baddeleyite (ZrO2), ruthenium incorporated on the zirconium sublattice, charge +2, spin 1, about C1 symmetry, nucleus: Zr with 7 O at 2.04 to 2.27 Å, 3.45 Å from the atom with the most spin by HSE06 hybrid DFT (remark: hardly checked against measurements for such a metal; the ground state is unsure; the isotropic part lacks core polarization) -> b(⁹¹Zr) (axial hf coupling, A∥ = a + 2b) -1.06 MHz